Simulation summary

tetragonal La3Cr2N6 (lanthanum chromium nitride) in I4/mmm, (110)-layered antiferromagnetic order
functional: MS-PBEl
remark: doubtful: it includes the strain energy of another functional's geometry
E − E(FM start): 20.48 meV per Cr atom

double perovskite Sr2CrNbO6, (001)-layered antiferromagnetic order
functional: DFT-HSE06
remark: doubtful: it includes the strain energy of another functional's geometry
E − E(FM start): -24.34 meV per Cr atom

triclinic CrPtF6 (chromium platinum fluoride) in P-1, spin-restricted
functional: DFT-r2SCAN
remark: doubtful: it includes the strain energy of another functional's geometry
E − E(FM start): 2268 meV per Cr atom